{"compound": "Pt₄Ag(001)", "space_group": "C2/m", "system": "17.9 Å film", "method": "DFT (PBEsol)", "DOS within ~0.2 eV of EF [states/eV per atom]": 1.489}
{"compound": "Hf₄IrAu(110)", "space_group": "P4/mmm", "system": "4.6 Å film", "method": "MS1", "DOS within ~0.2 eV of EF [states/eV per atom]": 1.017}
{"compound": "WReS₃Se", "space_group": "Cm", "system": "nanosheet, 3 layers", "method": "MS-PBEl", "DOS within ~0.2 eV of EF [states/eV per atom]": 0.466}
{"compound": "ZrTiZnGa", "space_group": "I-4m2", "system": "(100) surface, 8.3 Å film", "method": "HISS+SOC", "DOS within ~0.2 eV of EF [states/eV per atom]": 0.585}
{"compound": "RhZn", "system": "thin (110)-oriented layer, about 10 Å thick, with Au for the outermost Rh", "method": "DFT-LDA", "remark": "doubtful", "DOS within ~0.2 eV of EF [states/eV per atom]": 0.417}
{"compound": "Sc₄PdIn₃(110)", "space_group": "P4/mmm", "system": "4.6 Å film", "method": "HSE06 hybrid DFT", "DOS within ~0.2 eV of EF [states/eV per atom]": 0.649}
{"compound": "NiAuSn₄(101)", "space_group": "P4/mmm", "system": "14.9 Å film", "method": "BEEF-vdW", "remark": "doubtful", "DOS within ~0.2 eV of EF [states/eV per atom]": 0.501}
{"compound": "Au₈AgZn₆(0001)", "space_group": "R-3", "system": "10.6 Å film", "method": "r²SCAN+SOC", "DOS within ~0.2 eV of EF [states/eV per atom]": 0.289}
{"compound": "La₂Pt₂In(100)", "space_group": "P4/mbm", "system": "7.8 Å film", "method": "HSE06 hybrid DFT", "remark": "doubtful", "DOS within ~0.2 eV of EF [states/eV per atom]": 0.428}
{"compound": "Fe₃As(0001)", "space_group": "P6₃/mmc", "system": "8.4 Å film", "method": "HSE06 hybrid DFT", "DOS within ~0.2 eV of EF [states/eV per atom]": 0.264, "spin polarisation near the Fermi level [%]": -14.82, "largest local magnetic moment (spin contribution) [Bohr magnetons]": 3.239}
{"compound": "CeAgPb(10-10)", "space_group": "P6₃mc", "system": "4.2 Å film", "method": "DFT-LDA", "DOS within ~0.2 eV of EF [states/eV per atom]": 4.407, "spin polarisation near the Fermi level [%]": 71.58, "largest local magnetic moment (spin contribution) [Bohr magnetons]": 0.879}
{"compound": "Au₃In₃Sn₂", "space_group": "Pmm2", "method": "EV93", "DOS within ~0.2 eV of EF [states/eV per atom]": 0.403}